Calculated properties

crystal	space group	method	calculated band-gap energy [eV]
Tc4FeAl5	Pmmm	r2SCAN meta-GGA	0.00